Simulation summary

- monoclinic gallium(III) selenide: r2SCAN minimum distance from Se to its nearest neighbors 2.336 Å, distance from selenium to the furthest atom in its first coordination sphere 2.470 Å